O vacancy holding one H in amorphous In-Ga oxide (In:Ga = 1:5), q = -1, H–Ga = 1.58 Å, H–In = 2.17 Å, nearest O at 2.44 Å from H; r²SCAN (remark: a learned potential made the glass; this method's wavenumbers just missed their lab check); highest H vibrational frequency in the harmonic approximation 1889 1/cm; QB(H) -0.45 e